Simulation summary

[r2SCAN+rVV10] Zn3WO6 (space group P-421m, No. 113): net magnetic moment μ = 0.00 μB per atom
[r2SCAN] Sr2TiGeO6 (space group P4/mmm, No. 123): density ρ = 5.68 g/cm3, decomposition energy (negative if stable) = 19 meV atom⁻¹, cohesion energy = 5.89 eV/atom
[r2SCAN] Sm6Ni16AlSi6 (space group Fm-3m, No. 225), H_{i} defect (remark: 4f moments left out): binding energy E_b of one inserted H atom = 1.39 eV, ΔV_rel(H_i) = -0.2 Å3, H-induced change in net cell magnetic moment (one atom added) = -1.25 μ_B
[r2SCAN] Ni2GeP (space group Pbca, No. 61): atomic volume = 12.9 Å³/atom
[r2SCAN] Zr2Fe3Co (space group R-3m), (11-23) surface: work function = 3.87 eV
[r2SCAN] YBiSc2(BO3)4 (0001) (space group R-3, No. 148): surface energy = 0.81 J m⁻²
[HSE06] Be4TeSe3 (space group Pmn21, No. 31): calculated E_g = 3.67 eV
[r2SCAN] B23C18N23 (space group Cm), (100) surface: surface energy = 0.05 J m⁻²